Computed values

Sr₂AuBiO₆ [C2/m], (010) biaxial strain, ε = -0.8% by MACE-MPA-0+D3(BJ) (machine-learned potential) -> energy relative to the unstrained cell 0.850 meV/atom, mean in-plane stress, positive in tension -1.132 GPa
A-La₂O₃, (10-10) biaxial strain, ε = +1.6% by PET-OMat-S (machine-learned potential) -> energy relative to the unstrained cell 2.397 meV/atom, mean in-plane stress, positive in tension 1.422 GPa
Au4AgIn [C2/m], +1.6% uniaxial strain along [001] by PET-OMAD-S (machine-learned potential) -> energy relative to the unstrained cell 0.849 meV/atom, uniaxial stress, positive in tension 0.947 GPa
ordered Ga₀.₅Al₀.₅BN₂ [R3m], +2% equibiaxial strain in (0001), other strain components zero by BLYP -> energy relative to the unstrained cell 10.71 meV/atom, mean in-plane stress, positive in tension 9.528 GPa
RbCO3 [R-3c], -3.6% biaxial strain in the (11-20) plane by DFT (PBEsol) -> energy relative to the unstrained cell 3.601 meV/atom, mean in-plane stress, positive in tension -0.839 GPa
ordered Zn₀.₅Hg₀.₅O [C2/c], -4.5% equibiaxial strain in (001), other strain components zero by DFT (PBEsol) -> energy relative to the unstrained cell 53.58 meV/atom, mean in-plane stress, positive in tension -16.43 GPa
SnMo₂S₅Se [Cm], -3% equibiaxial strain in (001), other strain components zero by r²SCAN+rVV10 (remark: doubtful) -> energy relative to the unstrained cell 15.25 meV/atom
ordered Zn₀.₅Hg₀.₅Se₀.₅Te₀.₅ [P3m1], (001) biaxial strain, ε = -3% by Stillinger-Weber (force field) -> energy relative to the unstrained cell 14.27 meV/atom, mean in-plane stress, positive in tension -2.959 GPa
In₅Ga₂Sb₃As₄ [R3m], [0001] axis strained uniaxially by -1.2% by DFT (PBEsol) -> energy relative to the unstrained cell 1.110 meV/atom, uniaxial stress, positive in tension -1.001 GPa
infinite-layer LaNiO₂, (100) biaxial strain, ε = -1% by SevenNet-0 (machine-learned potential) -> energy relative to the unstrained cell 2.074 meV/atom, mean in-plane stress, positive in tension -2.509 GPa
CaCu₄In [F-43m], [001] axis strained uniaxially by +0.75% by PET-OMat-S (machine-learned potential) -> energy relative to the unstrained cell 0.238 meV/atom, uniaxial stress, positive in tension 0.619 GPa
TiMo₂TaSi₄ [Pmm2], [010] axis strained uniaxially by -3% by PET-OMAD-S (machine-learned potential) -> energy relative to the unstrained cell 7.216 meV/atom, uniaxial stress, positive in tension -4.752 GPa
β-TeO₃, (11-20) biaxial strain, ε = -3% by DFT (PBEsol) -> energy relative to the unstrained cell 21.00 meV/atom, mean in-plane stress, positive in tension -10.09 GPa
Be2Cd2ZnHgS6 [Cm], +2.25% shear strain between [100] and [010] by DFT (r2SCAN) -> energy relative to the unstrained cell 0.556 meV/atom, shear stress 0.385 GPa
ordered Mg₀.₂₅Zn₀.₇₅Te [P-43m], (110) biaxial strain, ε = -1.5% by DFT (PBEsol) -> energy relative to the unstrained cell 3.358 meV/atom, mean in-plane stress, positive in tension -1.228 GPa
chalcopyrite CuGaTe₂ [I-42d], uniaxial ε_[100] = +3%, ε_⊥ = 0 by PET-OMat-S (machine-learned potential) -> energy relative to the unstrained cell 5.130 meV/atom, uniaxial stress, positive in tension 1.921 GPa
SrOs₂O₆ [P-31m], (0001) biaxial strain, ε = +1% by DFT-LDA -> energy relative to the unstrained cell 2.390 meV/atom, mean in-plane stress, positive in tension 2.868 GPa
spinel Si₃N₄, [111] axis strained uniaxially by +4.5% by LAK -> energy relative to the unstrained cell 38.48 meV/atom, uniaxial stress, positive in tension 32.28 GPa
Ni₂In₃ [P-3m1], [11-20] axis strained uniaxially by -1.6% by MACE-MPA-0 (machine-learned potential) -> energy relative to the unstrained cell 1.575 meV/atom, uniaxial stress, positive in tension -1.722 GPa
Zr₃GeO₈ [I-42m], strained +2.25% in shear between [001] and [110] by rigid-ion Morse (force field) -> energy relative to the unstrained cell -1.658 meV/atom, shear stress -1.489 GPa
MgZnSeS [P1], -2.4% biaxial strain in the (001) plane by DFT (PBEsol) -> energy relative to the unstrained cell 6.854 meV/atom, mean in-plane stress, positive in tension -2.055 GPa
TiAgB [Cmcm], (100) biaxial strain, ε = -2.4% by DFT (PBEsol) (remark: doubtful) -> energy relative to the unstrained cell 12.30 meV/atom
CrMn₂Ga [Fm-3m], +2.4% equibiaxial strain in (001), other strain components zero by PET-OMat-S (machine-learned potential) -> energy relative to the unstrained cell 11.92 meV/atom, mean in-plane stress, positive in tension 6.078 GPa
ZrTe [P-6m2], +0.8% biaxial strain in the (10-10) plane by PET-OMat-S (machine-learned potential) -> energy relative to the unstrained cell 1.889 meV/atom, mean in-plane stress, positive in tension 1.578 GPa